Calculated properties

| compound | case | theory | remark | result |
|---|---|---|---|---|
| α-cristobalite SiO2(101) with 4.9 NH2 per nm² | etch step (*O)3Si(NH2) + HF(g) + H2O(g) → (*O)3SiF + H2O(g) + NH3(g) (HF replacing NH2, with H2O as the proton's relay), 1.63 nm² cell | HSE06-D3(BJ)//r2SCAN+rVV10 with a CCSD(T) cluster correction | not checked against measurements; the surface is metastable, as it has a lower form | simultaneous adsorption energy of both reactant molecules (below zero when bound) -1.15 eV; ΔE_rxn with reactants and products at infinite separation -0.69 eV; energy change on forming the adsorbed products from the separated reactants -1.51 eV; total desorption energy of the two gaseous products 0.82 eV |
| hydroxylated rutile SnO2(110), with 4.7 terminal OH and 4.7 bridging OH per nm² | etch step *Sn + *OH + HF(g) + HF(g) → *Sn-F + HF(g) + H2O(g) (HF turning OH into H2O, with a second HF as the proton's relay), 1.29 nm² cell | r2SCAN+rVV10 | not checked against measurements; sensitive to the slab's thickness | simultaneous adsorption energy of both reactant molecules (below zero when bound) -1.28 eV; ΔE_rxn with reactants and products at infinite separation -0.22 eV; energy change on forming the adsorbed products from the separated reactants -1.50 eV; total desorption energy of the two gaseous products 1.29 eV |
| GaN(10-10), with one NH2 on each top Ga and one H on each top N | etch step *Ga + *NH + HF(g) + NH3(g) → *Ga-F + *NH-H + NH3(g) (HF splitting its H-F bond over Ga and NH, with NH3 as the proton's relay), 0.99 nm² cell | HSE06-D3(BJ)//r2SCAN+rVV10 | not checked against measurements | simultaneous adsorption energy of both reactant molecules (below zero when bound) -1.08 eV |
| a-Si2N2O (1.7 NH2 nm⁻², 3.4 OH nm⁻², 3.4 NH nm⁻²) | etch step (*N)(*O)2Si(NH2) + HF(g) + HF(g) → (*N)(*O)2SiF + HF(g) + NH3(g) (HF replacing NH2, with a second HF as the proton's relay), Si center, neighbors before reaction O (1.63 Å), O (1.64 Å), N (1.71 Å) and N (1.72 Å), scission of the 1.71 Å bond, 1.18 nm² cell | r2SCAN+rVV10 | not checked against measurements; one patch of a glass that a learned potential made; one site of one small amorphous model; the surface is metastable, as it has a lower form | simultaneous adsorption energy of both reactant molecules (below zero when bound) -1.82 eV |
| NH2/NH-terminated a-Si3N4 (4.3 NH2 nm⁻², 4.3 NH nm⁻²) | etch step (*N)SiF3 + HF(g) + H2O(g) → *NH + H2O(g) + SiF4(g) (HF breaking the last Si-N back bond, with H2O as the proton's relay; once the site has reacted with 2 HF; the site also has a dative bond to *NH2), initial coordination shell of Si: three F at 1.61, 1.61 and 1.63 Å, two N at 1.72 and 2.15 Å, rupture of the 1.72 Å bond, supercell area 1.16 nm² | HSE06-D3(BJ)//r2SCAN+rVV10 with a ωB97M-V cluster correction | not checked against measurements; one patch of a glass that a learned potential made; one site of one small amorphous model; the surface is metastable, as it has a lower form | simultaneous adsorption energy of both reactant molecules (below zero when bound) -1.26 eV |
| (2×1)-reconstructed Ge(100) surface with each dimer atom capped by a single H | etch step (*Ge)2GeF2 + HF(g) + HF(g) → (*Ge)GeF3 + *GeH + HF(g) (HF breaking the Ge-Ge back bond, with a second HF as the proton's relay; once the site has reacted with 1 HF), supercell cross-section 1.28 nm² | RPBE//r2SCAN+rVV10 | not checked against measurements | simultaneous adsorption energy of both reactant molecules (below zero when bound) -0.31 eV; ΔE_rxn with reactants and products at infinite separation 0.29 eV; energy change on forming the adsorbed products from the separated reactants 0.19 eV; desorption energy of the gas-phase product 0.11 eV |
| OH/H-terminated Si0.5Ge0.5(100) (OH on Si and H on Ge in each dimer, alternating sides of the row) | etch step (*Ge)2(*GeH)Si(OH) + H2O(g) + H2O(g) → (*Ge)(*GeH)Si(OH)2 + *GeH + H2O(g) (H2O breaking the Si-Ge back bond, with a second H2O as the proton's relay), 1.22 nm² slab cell, reaction at the Si with starting bonds of 1.66 Å to O and 2.39, 2.39 and 2.46 Å to Ge, of which the 2.39 Å one is cleaved | rev-vdW-DF2//r2SCAN+rVV10 | not checked against measurements; one random arrangement of the alloy | simultaneous adsorption energy of both reactant molecules (below zero when bound) -1.28 eV; ΔE_rxn with reactants and products at infinite separation -0.34 eV; net energy change from separated reactants to separated products at the best site located -0.43 eV; energy change on forming the adsorbed products from the separated reactants -0.82 eV; desorption energy of the gas-phase product 0.49 eV |
| hydroxylated monoclinic ZrO2(001) with 7.5 bridging OH per nm² | etch step *Zr + *OH + HF(g) + NH3(g) → *Zr-F + H2O(g) + NH3(g) (HF turning OH into H2O, with NH3 as the proton's relay), supercell cross-section 1.07 nm² | HSE06-D3(BJ)//r2SCAN+rVV10 | not checked against measurements | simultaneous adsorption energy of both reactant molecules (below zero when bound) -1.24 eV; ΔE_rxn with reactants and products at infinite separation 0.44 eV |